Crystal	Symmetry	Functional	Result
SrCa<sub>2</sub>F<sub>7</sub>	#8	DFT-r2SCAN	elastic constant (C44) 40.3 GPa; elastic constant (C55) 43.0 GPa; elastic constant (C66) 35.3 GPa; elastic constant (C15) 8.7 GPa; elastic constant (C25) -4.3 GPa; elastic constant (C35) 8.1 GPa
LaCu<sub>2</sub>Al<sub>9</sub>	#141	DFT-r2SCAN	nearest neighbours (Cu–Al) 2.58 Å; nearest neighbours (La–Al) 3.34 Å
CuInZrTe<sub>2</sub>Se	#63	r2SCAN+rVV10	band centre from the Fermi level (filled shells, Zr 4d) -3.14 eV; electrons per atom (filled shells, Te 5s) 1.8; band centre from the Fermi level (filled shells, Te 5s) -11.55 eV; electrons per atom (filled shells, Te 5p) 4.4; band centre from the Fermi level (filled shells, Te 5p) -3.06 eV; electrons per atom (filled shells, Se 4p) 4.7
Ra2HfS4	I4/mmm	DFT-HSE06	theoretical least direct gap 1.84 eV; theoretical band gap with spin-orbit coupling 1.73 eV; theoretical least direct gap with spin-orbit coupling 1.73 eV
C<sub>11</sub>H<sub>11</sub>BrS<sub>3</sub>Si	#2	r2SCAN+rVV10	mean Bader basin volume (Si) 4.5 Å³; mean Bader basin volume (C) 12.0 Å³; mean Bader basin volume (H) 7.0 Å³; mean Bader basin volume (S) 25.7 Å³; mean Bader basin volume (Br) 34.7 Å³
Sc6Pt2Ga	Immm	DFT-r2SCAN	permittivity at 633 nm (ε1) -2.8; permittivity at 633 nm (ε2) 19
Na<sub>3</sub>Sc<sub>3</sub>PuS<sub>8</sub>	#166	DFT-r2SCAN	hole mass (in the ab plane) 1.3 m_e; hole mass (along c) 6.6 m_e
Ca2AgIn5	Cmcm	DFT-r2SCAN	interband ε2 (3 eV) 13; interband ε2 (5 eV) 3.3
Ag<sub>2</sub>HgSCl<sub>2</sub>	#36	r2SCAN+rVV10	theoretical least direct gap 2.00 eV; theoretical band gap with spin-orbit coupling 1.58 eV
BaPd<sub>2</sub>Sb	#59	r2SCAN+rVV10	bulk modulus 57 GPa
Pd3Cu5Au3	Cm	DFT-r2SCAN	volume 14 Å³/atom
Sr<sub>3</sub>CaFe<sub>4</sub>O<sub>12</sub>	#38	DFT-HSE06	theoretical band gap 0.0 eV
Fe<sub>5</sub>Zn<sub>3</sub>	#65	DFT-r2SCAN	electrons per atom (filled shells, Fe 3d) 6.8; band centre from the Fermi level (filled shells, Fe 3d) -2.62 eV; electrons per atom (filled shells, Zn 3d) 9.9; band centre from the Fermi level (filled shells, Zn 3d) -7.60 eV
BaPt<sub>2</sub>Ge<sub>2</sub>	#15	DFT-r2SCAN	electrons per atom (filled shells, Ge 4p) 3.0; band centre from the Fermi level (filled shells, Ge 4p) -3.63 eV
CsHoZnTe<sub>3</sub>	#63	r2SCAN+rVV10	electron density of states mass 1.2 m_e; effective density of conduction states at 300 K 3.4e+19 per cm³; distance to the next conduction band 0.24 eV; hole mass 0.44 m_e; hole density of states mass 0.74 m_e; effective density of valence states at 300 K 1.6e+19 per cm³
Cu<sub>2</sub>GaSe<sub>3</sub>	#9	DFT-r2SCAN	volume 21 Å³/atom
Y<sub>5</sub>Ga<sub>2</sub>As	#140	DFT-r2SCAN	mean Bader basin volume (Y) 19.2 Å³; mean Bader basin volume (Ga) 32.8 Å³; mean Bader basin volume (As) 36.9 Å³
ScRuPdAl	F-43m	DFT-r2SCAN	formation energy -0.9 eV/atom
V2FePt	P4/mmm	DFT-r2SCAN	elastic constant (C11) 403 GPa; elastic constant (C12) 84.5 GPa; elastic constant (C13) 157 GPa; elastic constant (C33) 346 GPa; elastic constant (C44) 120 GPa; elastic constant (C66) 38.1 GPa
CaMgAu	#62	DFT-r2SCAN	mean Bader basin volume (Ca) 15.0 Å³; mean Bader basin volume (Mg) 9.0 Å³; mean Bader basin volume (Au) 46.5 Å³
Ba<sub>2</sub>Mn<sub>2</sub>Bi<sub>2</sub>O	#194	r2SCAN+rVV10	electrons per atom (filled shells, Ba 5p) 6.0; band centre from the valence band top (filled shells, Ba 5p) -13.22 eV; electrons per atom (filled shells, Mn 3d) 5.4; band centre from the valence band top (filled shells, Mn 3d) -3.00 eV; electrons per atom (filled shells, Bi 6s) 1.8; band centre from the valence band top (filled shells, Bi 6s) -10.10 eV
Ca<sub>4</sub>Pt<sub>3</sub>Cu	#25	DFT-r2SCAN	unscreened plasma energy of free electrons 3.51 eV; least unscreened plasma energy over polarisations 2.64 eV; lowest plasmon 7.36 eV; sunlight absorbed by an opaque piece 50 %; daylight through a 10 nm film 31 %; width of hyperbolic range 0.00 eV
Ti<sub>6</sub>O	#162	DFT-r2SCAN	unscreened plasma energy of free electrons 2.62 eV; least unscreened plasma energy over polarisations 2.25 eV; sunlight absorbed by an opaque piece 42 %; daylight through a 10 nm film 17 %; mean interband ε2 from 800 to 2500 nm 38
MnCu<sub>3</sub>	#139	DFT-r2SCAN	log moment slope with log volume 0.33; hydrostatic bulk modulus 135 GPa